Computed values

TlAuS2 (P4/mbm); DFT (r2SCAN); V/N: 25.2 Å^3/atom